compound  system  theory  remark  result
interstitial O in a stack of orthorhombic Hf0.5Zr0.5O2 between TiN(111) electrodes  6.7 Å from the electrode's outer plane at interface 1, in the orthorhombic Hf0.5Zr0.5O2, 6.3×10¹³ per cm²  LAK  one site in one model; the defect moves or rebonds away from this site; includes a wider rearrangement of the stack; far spins add noise; only one void was searched; not checked against measurements  E<sub>form</sub> (E<sub>F</sub> = electrode Fermi level, μ referenced to molecular O<sub>2</sub>) -5.40 eV
vacant O site in a stack of non-crystalline Al<sub>2</sub>O<sub>3</sub> between TiN(001) contacts with 5.2×10¹⁴ more O atoms per cm²  1.9 Å from the electrode's outer plane at interface 1, at a site bonded to 2 Al + 1 Ti, 8.6×10¹³ per cm²  PBEsol  one site in one model; includes a wider rearrangement of the stack; not checked against measurements  E<sub>form</sub> (E<sub>F</sub> = electrode Fermi level, μ referenced to molecular O<sub>2</sub>) 5.33 eV; energy change on transferring O from this site to an interstitial site within the gate metal (negative if favorable) 6.88 eV; O scavenging energy with this site's O substituting at an already empty N site in the electrode (negative = energy gain) 0.83 eV; energy to move O from this site to the nearer interface (negative if favorable) 3.72 eV
La on Ru's site in a stack of amorphous HfO2 between Ru(0001) electrodes  1.0 Å from the electrode's outer plane at interface 1, at a site bonded to 1 Hf + 9 Ru, 10.5×10¹³ per cm²  LAK  one site in one model; the defect moves or rebonds away from this site; far spins add noise; not checked against measurements  formation energy at the electrode Fermi level, referenced to dhcp La and hcp Ru 0.57 eV
substitutional F at the O site in an amorphous HfO<sub>2</sub> stack between TiN(001) electrodes with 5.2 extra O/nm²  1.9 Å from the electrode's outer plane at interface 1, at a site bonded to 1 Hf + 1 Ti, 8.6×10¹³ per cm²  HSE06  one site in one model; not checked against measurements  E<sub>form</sub> (E<sub>F</sub> = electrode Fermi level, μ referenced to molecular F<sub>2</sub> and O<sub>2</sub>) -1.11 eV
interstitial H in a stack of amorphous SiO<sub>2</sub> between TiN(001) electrodes with 1.7 extra O per nm²  3.2 Å inside the electrode from interface 1, 8.6×10¹³ per cm²  HSE06  one site in one model; not checked against measurements  E<sub>form</sub> (E<sub>F</sub> = electrode Fermi level, μ referenced to molecular H<sub>2</sub>) 2.32 eV
interstitial hydrogen in an amorphous HfO<sub>2</sub> stack between TaN(001) electrodes  3.2 Å inside the electrode from interface 1, 8.0×10¹³ per cm²  HSE06  one site in one model; includes a wider rearrangement of the stack; not checked against measurements  E<sub>form</sub> (E<sub>F</sub> = electrode Fermi level, μ referenced to molecular H<sub>2</sub>) 1.45 eV
La on Ru's site in a stack of amorphous SiO2 between Ru(0001) electrodes with 1.1 more O per nm²  1.2 Å from the electrode's outer plane at interface 1, at a site bonded to 1 O + 9 Ru, 10.5×10¹³ per cm²  PBEsol  one site in one model; the defect moves or rebonds away from this site; not checked against measurements  formation energy at the electrode Fermi level, referenced to dhcp La and hcp Ru -2.59 eV
interstitial H in a stack of amorphous HfO2 between W(110) electrodes with 6.2 more O per nm²  1.2 Å from the electrode's outer plane at interface 1, 8.8×10¹³ per cm²  LAK  one site in one model; not checked against measurements  E<sub>form</sub> (E<sub>F</sub> = electrode Fermi level, μ referenced to molecular H<sub>2</sub>) -0.50 eV
interstitial O in a stack of amorphous Al<sub>2</sub>O<sub>3</sub> between Mo(110) electrodes with 6.2 more O per nm²  3.5 Å from the electrode's outer plane at interface 1, in the amorphous Al2O3, 8.9×10¹³ per cm²  LAK  one site in one model; the defect moves or rebonds away from this site; only one void was searched; not checked against measurements  E<sub>form</sub> (E<sub>F</sub> = electrode Fermi level, μ referenced to molecular O<sub>2</sub>) -4.66 eV
an O vacancy in a stack of amorphous Ta2O5 between TiN(001) electrodes with 5.2 more O per nm²  4.2 Å from the electrode's outer plane at interface 2, in the amorphous Ta2O5, at a site bonded to 2 Ta, 8.6×10¹³ per cm²  r2SCAN  one site in one model; only metastable here; not checked against measurements  E<sub>form</sub> (E<sub>F</sub> = electrode Fermi level, μ referenced to molecular O<sub>2</sub>) 5.95 eV; ΔE<sub>scav</sub> for this O taking an inner N site of the electrode, with the N displaced towards or into the interface, negative if favorable 6.11 eV; O scavenging energy with this site's O substituting at an already empty N site in the electrode (negative = energy gain) 1.23 eV; energy to move O from this site to the nearer interface (negative if favorable) 3.03 eV
O vacancy in a stack of monoclinic ZrO<sub>2</sub>(010) sandwiched between TiN(001) electrodes  4.6 Å from the electrode's outer plane at interface 1, in the monoclinic ZrO2, at a site bonded to 3 Zr, 9.2×10¹³ per cm²  LAK  one site in one model; includes another atom's leaving its site; not checked against measurements  E<sub>form</sub> (E<sub>F</sub> = electrode Fermi level, μ referenced to molecular O<sub>2</sub>) 5.96 eV; scavenging energy to move this site's O into the electrode (negative if favourable) (on an inner site of the electrode's N in its middle plane, which is pushed towards the interface or into it) 7.59 eV; O scavenging energy with this site's O substituting at an already empty N site in the electrode (negative = energy gain) 1.49 eV; energy to move O from this site to the nearer interface (negative if favorable) 0.39 eV
O vacancy in an Mo(110)-electrode stack of amorphous SiO<sub>2</sub> holding 1.8 more O per nm²  7.7 Å from the electrode's outer plane at interface 2, in the amorphous SiO2, at a site bonded to 2 Si, 8.9×10¹³ per cm²  LAK  one site in one model; includes a wider rearrangement of the stack; not checked against measurements  E<sub>form</sub> (E<sub>F</sub> = electrode Fermi level, μ referenced to molecular O<sub>2</sub>) 5.30 eV; energy change on transferring O from this site to an interstitial site within the gate metal (negative if favorable) 4.28 eV
an O vacancy in a stack of amorphous HfO2 and amorphous SiO2 between TiN(001) electrodes with 1.7 more O per nm²  9.1 Å from the electrode's outer plane at interface 1 (with the amorphous HfO2) and 3.2 Å from the boundary between the oxides, in the amorphous HfO2, at a site bonded to 4 Hf, 8.6×10¹³ per cm²  LAK  one site in one model; includes a wider rearrangement of the stack; not checked against measurements  E<sub>form</sub> (E<sub>F</sub> = electrode Fermi level, μ referenced to molecular O<sub>2</sub>) 5.38 eV; energy change on transferring O from this site to an interstitial site within the gate metal (negative if favorable) 7.11 eV; O scavenging energy with this site's O substituting at an already empty N site in the electrode (negative = energy gain) 0.89 eV; energy to move O from this site to the nearer interface (negative if favorable) 0.37 eV
La on Zr's site in a stack of orthorhombic Hf0.5Zr0.5O2 between W(001) electrodes with 6.0 more O per nm²  2.7 Å from the electrode's outer plane at interface 1, at a site bonded to 7 O, 7.5×10¹³ per cm²  LAK  one site in one model; includes a wider rearrangement of the stack; far spins add noise; not checked against measurements  formation energy at the electrode Fermi level, referenced to dhcp La and hcp Zr -0.69 eV
O vacancy in a stack of monoclinic HfO<sub>2</sub>(010) sandwiched between Mo(110) electrodes  8.7 Å from the electrode's outer plane at interface 1, in the monoclinic HfO2, at a site bonded to 3 Hf, 9.4×10¹³ per cm²  LAK  one site in one model; not checked against measurements  E<sub>form</sub> (E<sub>F</sub> = electrode Fermi level, μ referenced to molecular O<sub>2</sub>) 6.79 eV; energy change on transferring O from this site to an interstitial site within the gate metal (negative if favorable) 6.18 eV; energy to move O from this site to the nearer interface (negative if favorable) 2.15 eV
oxygen interstitial in a TaN(001)/amorphous Al<sub>2</sub>O<sub>3</sub>/TaN(001) sandwich with 4.8 additional oxygen atoms per nm²  1.7 Å from the electrode's outer plane at interface 1, 8.0×10¹³ per cm²  LAK  one site in one model; not checked against measurements  E<sub>form</sub> (E<sub>F</sub> = electrode Fermi level, μ referenced to molecular O<sub>2</sub>) -2.96 eV
C substituting for O in a Ti<sub>3</sub>AlC(001)/monoclinic HfO<sub>2</sub>(001)/Ti<sub>3</sub>AlC(001) stack  1.5 Å from the electrode's outer plane at interface 1, at a site bonded to 2 Hf + 1 Ti, 7.5×10¹³ per cm²  r2SCAN  one site in one model; the defect moves or rebonds away from this site; far spins add noise; not checked against measurements  E^f(E<sub>F</sub> = E<sub>F</sub>,electrode) with atomic chemical potentials μ from graphite and molecular O<sub>2</sub> 4.53 eV
La on Al's site in a stack of amorphous Al2O3 between W(110) electrodes with 6.2 more O per nm²  9.5 Å from the electrode's outer plane at interface 1, in the amorphous Al2O3, at a site bonded to 5 O, 8.8×10¹³ per cm²  HSE06  one site in one model; includes a wider rearrangement of the stack; a hybrid's energy for a metal is a doubtful reference; not checked against measurements  formation energy at the electrode's Fermi level (against double hcp La and fcc Al) -1.05 eV
nitrogen interstitial in an amorphous HfO<sub>2</sub> capacitor stack with Pt(111) electrodes  0.9 Å from the electrode's outer plane at interface 1, 9.9×10¹³ per cm²  HSE06  one site in one model; run without spin; not checked against measurements  E<sub>form</sub> (E<sub>F</sub> = electrode Fermi level, μ referenced to molecular N<sub>2</sub>) 0.54 eV
substitutional H at the O site in amorphous Al<sub>2</sub>O<sub>3</sub> between two Ru(0001) electrodes  1.1 Å from the electrode's outer plane at interface 1, at a site bonded to 2 Al + 1 Ru, 10.5×10¹³ per cm²  LAK  one site in one model; the defect moves or rebonds away from this site; not checked against measurements  E<sub>form</sub> (E<sub>F</sub> = electrode Fermi level, μ referenced to molecular H<sub>2</sub> and O<sub>2</sub>) 3.48 eV
extra H atom at an interstitial site in a stack of monoclinic HfO<sub>2</sub>(001) between TaC(001) electrodes  1.9 Å from the electrode's outer plane at interface 1, 7.5×10¹³ per cm²  r2SCAN  one site in one model; not checked against measurements  E<sub>form</sub> (E<sub>F</sub> = electrode Fermi level, μ referenced to molecular H<sub>2</sub>) -0.17 eV
O vacancy in an W(110)-electrode stack of amorphous SiO<sub>2</sub> holding 1.8 more O per nm²  1.7 Å from the electrode's outer plane at interface 1, at a site bonded to 1 Si + 2 W, 8.8×10¹³ per cm²  LAK  one site in one model; not checked against measurements  E<sub>form</sub> (E<sub>F</sub> = electrode Fermi level, μ referenced to molecular O<sub>2</sub>) 3.90 eV; energy change on transferring O from this site to an interstitial site within the gate metal (negative if favorable) 4.60 eV; energy to move O from this site to the nearer interface (negative if favorable) -0.22 eV
vacant O site in a stack of non-crystalline SiO<sub>2</sub> between TaN(001) contacts with 4.0×10¹⁴ more O atoms per cm²  5.9 Å from the electrode's outer plane at interface 1, in the amorphous SiO2, at a site bonded to 2 Si, 8.0×10¹³ per cm²  LAK  one site in one model; not checked against measurements  E<sub>form</sub> (E<sub>F</sub> = electrode Fermi level, μ referenced to molecular O<sub>2</sub>) 5.68 eV; energy to move O from this site to the nearer interface (negative if favorable) 1.80 eV